First-principles data

- zinc tin antimonide [Fdd2]: DFT (r2SCAN) lattice constant a 8.930 Å, lattice constant b 8.939 Å, lattice constant c 12.66 Å, density 5.623 g/cm³, mean distance to the nearest neighbour 2.693 Å, mean distance from Sb to its 4 nearest neighbours 2.740 Å; vs observed: ZnSnSb2 (phase not stated): density = 5.67 g/cm³ (298 K, X-ray)
- Al2InN5Sc2 [R3m]: DFT (PBE) lattice constant a 3.113 Å, lattice constant c 37.92 Å
- C2SiTa [P3m1], Al-for-Si substitution (Al_Si) (site 3 of 3), 1 out of 9: DFT (LDA) lattice constant a 3.202 Å, lattice constant c 16.33 Å, mean distance from the doped site to its 4 nearest neighbours 2.030 Å, change in volume per atom 0.905 %
- Pb4SeS3 [Pm-3m]: DFT (PBEsol) lattice constant a 5.957 Å